formula; space group; system; functional; remark; result
a-HfO2 slab with 6.7 surface OH per nm²; -; reaction O-H* + ZrCl4 → O-ZrCl3* + HCl, 1.19 nm² periodic slab, gas held at 10 Pa; transition-state theory on ωB97M-V//r2SCAN+rVV10; "r2SCAN+rVV10 missed its lab check on sticking probabilities; one patch of a glass that a learned potential made; with estimated vibrations"; log10 of the reactive sticking coefficient at 250 °C 0.0
breaking of the Ta-O bond in a cluster model of Ta2O5, TaO(OH)2-OTaO(OH)2, on reaction with H2PO4⁻ in the aqueous phase; -; 3 added explicit waters, c(etchant) = 1 mol/L, via initial addition of the new group to the metal; PBE0-D3(BJ)/SMD//B3LYP-D4; "this method missed its lab check; the change with temperature is unreliable; rough, as its top isn't a saddle; the metal has fewer neighbors than in many solids, so may react far more easily than its film; the metal may hold too few waters; ωB97M-V's barriers on metals are below measured ones; forms with a further bridge, which can be much lower, were left out"; "log10 of the Eyring rate constant per bond (s⁻¹) at 80 °C and 1 M etchant 5.6; log10 of the Eyring rate constant per bond (s⁻¹) at 160 °C and 1 M etchant 6.7"
the transition state for diffusion of N into the Si-terminated NiSi2(111) surface; -; 2.0 N atoms/nm², between its most stable site on the surface and that up to 2.58 Å deep; rev-vdW-DF2; -; "height of the nitrogen atom over the uppermost atoms of the pristine surface -1.06 Å; closest nitrogen–silicon contact distance 1.72 Å; closest nitrogen–nickel contact distance 1.91 Å; net Bader charge of N -1.92 e"
the reaction CHC* → C2* + H* on Si-terminated PtSi(011) (axes b < a < c); -; -; r2SCAN+rVV10//rev-vdW-DF2; the same calculation in rev-vdW-DF2 missed its lab check; forward activation barrier from the adsorbed reactant 1.98 eV
non-crystalline InGaZnO4; -; "In atom (bonded to 6 O; to 5 O without the defect; 3.86 Å from the defect) at interstitial H (charge -1; as H on metal; nearest metals In at 1.7 Å, Ga at 1.9 Å, Ga at 2.9 Å, In at 3.4 Å and In at 3.5 Å)"; HSE06 on r2SCAN geometries; "such values missed their lab check, which had only other elements; a learned potential made the glass; usually not the lowest form at this charge"; ¹¹⁵In C_Q -199 MHz
Cu; Fm-3m; jump of one solute W atom into a neighboring Cu vacancy, 2.53 Å jump with fractional vector 0, 0.5, 0.5; PBEsol + a wind-force scattering model; the same calculation in r2SCAN missed its lab check; electron-wind coefficient K = Z*_wind ρ for current along the jump (negative for a push along the electron flow) -951 μΩ cm
WSi2; I4/mmm; carbon atoms randomly occupying silicon lattice sites, 18% of Si sites, equivalent to 12.2 per 100 total lattice sites, no thermal vibrations, isotropic average; r2SCAN + Kubo-Greenwood on PBEsol geometries; "not checked against measurements; the host has few or slow carriers, so it may be off severalfold; the lattice partly rebuilt itself on relaxing; a cell changed shape, which a film might not allow; some light atoms bonded to each other"; "residual (zero-temperature) resistivity 179 μΩ cm; concentration-normalised residual resistivity of the defects 15 μΩ cm per % of sites"
Al-doped m-HfO2 (P21/c, 6.25% cation substitution, charge-compensating vacancies at 1.56% of O sites, dopants sequentially filling neighboring cation planes normal to the polar-phase b axis); -; no external stress, supercell composition Hf30Al2O63; r2SCAN+rVV10; -; "density 9.768 g/cm^3; effective polar phonon frequency 338 cm⁻¹"
the reaction Mo(N(CH3)2)* → Mo* + N(CH3)2* on Mo/N-terminated β-Mo2N(001); -; -; RPBE//rev-vdW-DF2; this method puts whole depositions too far uphill; reaction energy with each species adsorbed separately 0.64 eV
β-Si3N4(0001) surface with 6.0 NH2 and 6.0 NH groups per nm²; -; "surface N atom (bonded to 3 H and Si; donating an H bond to Cl, donating an H bond to N; level with the adsorbate-free surface's top heavy atom) beside reacted HCl (split into Cl (with no bond to the surface) and H (on N)), at a coverage of 0.67/nm²"; r2SCAN+rVV10; other products may be lower; "smallest bond length d(N–H) 1.02 Å; distance from N to its farthest bonded H neighbor 1.07 Å; r(N-Si) 1.84 Å; H-bond distance between its own H and the accepting N atom 2.10 Å; H-bond distance between its own H and the accepting Cl atom 1.93 Å"
TiN; Fm-3m; Zn on N's site, rich limits set by the pure elements or spontaneous vacancies, ignoring other compounds; DFT (r2SCAN); not checked against measurements; "dissolution energy of Zn from bulk Zn (Ti-rich) 4.41 eV; dissolution energy of Zn from bulk Zn (N-rich) 6.63 eV"
amorphous In-Zn oxide (In:Zn = 1:5); -; "O vacancy (charge +1; the missing O was bonded to 4 Zn; nearest metals Zn at 1.8 Å, Zn at 2.1 Å, Zn at 2.3 Å, Zn at 2.6 Å and Zn at 3.6 Å)"; LAK on r2SCAN geometries; "not checked against measurements; a learned potential made the glass; it may ionize in a larger cell; this form is never the stable one in HSE06"; "RMS field spread σB of the whole In, Ga and H EPR hyperfine pattern about its center of gravity 4.6 mT; square root of the second central moment of the full EPR spectrum due to In, Ga and H hyperfine interactions without the nucleus contributing most 2.8 mT; spin PR (fraction of the ~150-atom supercell) 0.090"
wurtzite AlN containing 25 at.% erbium relative to total cations; -; stress-free, Al36Er12N48 SQS supercell, one configuration; hybrid DFT (HSE06); -; "ε⊥^S (static, E ⊥ c) 9.29; static dielectric constant along c at fixed strain 11.94"
interstitial H in a non-crystalline In-Ga-Zn mixed oxide (In:Ga:Zn = 2:1:2 by moles of metal); -; Δμ = 0 relative to ½H2, EF = CBM, sample 2 with 161 atoms; DFT (r2SCAN); "a learned potential made the glass; not checked against measurements; includes a lasting rearrangement of the glass"; energy of formation at the most favourable site as a hydroxyl group with two neighbouring trapped electrons (charge -1) 0.57 eV
tetragonal SnO; -; tantalum interstitial (Ta_i), dopant-favourable growth limit, μ_Ta − μ_Ta(elemental) = -3.77 eV; r2SCAN+rVV10 with HSE06 band edges; "an unsure finite-size correction; a lower state may be missing; the defect may not keep this charge in a larger cell; not checked against measurements"; charge-state +3 formation energy (EF at the VB maximum) 5.56 eV
Nb2Te3; C2/m; crystal structure from r²SCAN, cell edges b, c, a in order of increasing length; HSE06 + Boltzmann transport with a constant mean free path; "the same calculation in r2SCAN missed its lab check; without dispersion, so weakly bound layers or chains may lie too far apart; the mean Hall coefficient's sign depends on the scattering that is assumed; so anisotropic that a polycrystal's value can lie far from the mean"; orientation-averaged normal Hall coefficient at 295 K (low field, negative for n-type conduction) -6.02 ×10⁻¹⁰ m³/C
SiO2 on Si0.75Ge0.25(110) strained to Si; -; Si dangling bond (backed by three Si, a centre of the Pb family) near the interface, 1.0 Å into the Si0.75Ge0.25 from interface 1; hybrid DFT (HSE06); one site in one model; "net spin magnetic moment in charge state 0 1 μB; length of the shortest bond formed by the Si atom, with Si, in the 0 charge state 2.324 Å; intrinsic atomic orbital (IAO) partial charge of Si in charge state 0 -0.10 e; largest atomic Hirshfeld spin population, on Si, charge state 0 0.57 μB"
bare rutile TiO2(110); -; ordered monolayer of the thiol C8H18S (R-SH → RS* + H*, R = octyl, H* on a surface anion); BEEF-vdW on rev-vdW-DF2 geometries; "not checked against measurements; sensitive to the slab's thickness; a small difference, which magnifies errors; at one density or more, protons moved, so the layer isn't quite the equation's product"; reaction energy ΔEr per molecule inserted into the monolayer (from 2.61 to 3.49 molecules/nm², negative if downhill) -0.8 eV
Rh(211) with adsorbed AlF; -; -; rev-vdW-DF2; this method missed its lab check; "ΔE_ads (negative for stable adsorption) -3.83 eV; ΔEf (vs. Al(s), HF(g), H2(g)) -3.78 eV"
F-terminated m-ZrO2(-111) (18.0 F nm⁻²); -; "ligand transfer F* + BCl3 → Cl* + BFCl2, which hands Cl to a top Zr atom (originally bonded to 5 F and 3 O; already with 2 Cl in place of as many F), surface unit cell of 1.33 nm²"; r2SCAN+rVV10; "a surface atom is also pulled from its site; the starting surface has a lower form; the surface is metastable, as it has a lower form"; zero-point contribution to the reaction energy with reactants and products both at infinite separation 0.01 eV
CO2 adsorbed on Si0.5Ge0.5(100)-(2×1), with one Cl on each dimer atom; -; coverage 0.82 per nm², intact; RPBE-D3//r2SCAN+rVV10; "not checked against measurements; one random arrangement of the alloy"; binding energy to the surface (negative if bound) -0.13 eV
gas-phase ion-pair formation e⁻ + MoO2(NEtMe) → MoO(NEtMe)⁺ + O⁻ + e⁻; -; -; r2SCAN-D4//ωB97X-D3(BJ); not checked against measurements; thermodynamic threshold energy at 0 K 12.51 eV
gaseous Rh(C5Me5)(cod); -; name: (1,5-cyclooctadiene)(pentamethylcyclopentadienyl)rhodium; PBE0-D3(BJ)//ωB97X-D3(BJ); not checked against measurements; "VIE 6.31 eV; adiabatic IP 5.94 eV"
Mo; Im-3m; in compression along [100], other stresses relaxed; DFT (r2SCAN); -; "Mo–Mo distance for the most elongated neighbor pair under 10% compressive strain 3.258 Å; Mo–Mo distance for the most elongated neighbor pair under 10.5% compressive strain 3.267 Å; Mo–Mo distance for the most elongated neighbor pair under 12% compressive strain 3.302 Å"
gas-phase reaction Ag(Me-amd) + H2O → Ag(OH) + HMe-amd; -; Me-amd: N,N'-dimethylacetamidinato; transition-state theory on ωB97M(2)//PBE0-D3(BJ); "not checked against measurements; the saddle lies below the separated products; the reactants first form a complex; the barrier from the reactants' complex may be much higher"; "log10 of the pseudo-first-order rate coefficient (s⁻¹) at 200 °C under 100 Pa of the co-reactant 1.9; log10 of the pseudo-first-order rate coefficient (s⁻¹) at 300 °C under 100 Pa of the co-reactant 2.9; log10 of the pseudo-first-order rate coefficient (s⁻¹) at 400 °C under 100 Pa of the co-reactant 3.6"
non-crystalline In–Ga–Zn oxide with [In]:[Ga]:[Zn] = 1:4:1; -; "10 non-hydroxyl O atoms (those within 4 Å of the defect) at interstitial H (charge -1; as a hydroxyl; nearest metals Ga at 2.6 Å, In at 2.7 Å, In at 2.8 Å, In at 2.9 Å and Zn at 2.9 Å)"; DFT (r2SCAN); "not checked against measurements; a learned potential made the glass; metals trap two of the electrons, and in HSE06 such forms are almost never as stable as charge +1; includes a lasting rearrangement of the glass; without the cell's charged background, about 0.2 eV higher per unit of positive charge"; average initial-state O 1s core-level binding energy shift relative to the same atoms in the defect-free structure -0.20 eV
non-crystalline In–Ga–Zn oxide with [In]:[Ga]:[Zn] = 1:3:2; -; "O atom (bonded to 2 Ga and 1 Zn; 2.59 Å from the defect) at an O vacancy (charge +2; the missing O was bonded to 3 Ga; nearest metals Ga at 1.7 Å, Ga at 1.9 Å, Zn at 3.1 Å, Zn at 3.3 Å and Ga at 3.4 Å)"; LAK on r2SCAN geometries; "such values missed their lab check; a learned potential made the glass; includes a lasting rearrangement of the glass"; ¹⁷O quadrupolar coupling constant C_Q 5.30 MHz
gas-phase DEA reaction NH2Br + e⁻ → NHBr + H⁻; -; -; PBE0-D3(BJ)//ωB97X-D3(BJ); not checked against measurements; thermodynamic threshold energy at 0 K 3.22 eV
gas-phase electron–ReOBr collision process yielding the ReBr⁺ fragment ion, a neutral O atom and 2 free electrons; -; -; PBE0-D3(BJ)//ωB97X-D3(BJ); "not checked against measurements; includes a large, rough spin-orbit shift"; thermodynamic threshold energy at 0 K 14.13 eV
Ru(0001) bearing 1.0 terrace F per nm²; -; etch step *RuO + *F → RuOF(g) (the Ru is an adatom, and takes F from the terrace), surface unit cell of 1.01 nm²; rev-vdW-DF2//r2SCAN+rVV10; "not checked against measurements; its electronic state is in doubt; the open-shell product is less sure"; reaction energy with the separated products as the final state 4.65 eV
gaseous SiF2Cl⁺; -; singlet, cation of: chlorodifluorosilyl radical; ωB97X-D3(BJ); -; "charge on the Si atom from Hirshfeld population analysis (HPA) 0.95 e; Hirshfeld charge per F atom -0.07 e; charge on the Cl atom from Hirshfeld population analysis (HPA) 0.19 e"
gaseous CH3OO⁺; -; triplet, cation of: methylperoxyl radical; ωB97X-D3(BJ); the ion is at best metastable; "zero-point energy correction 1.149 eV; lowest harmonic frequency 116 cm⁻¹; harmonic wavenumber of the highest-frequency mode 3267 cm⁻¹"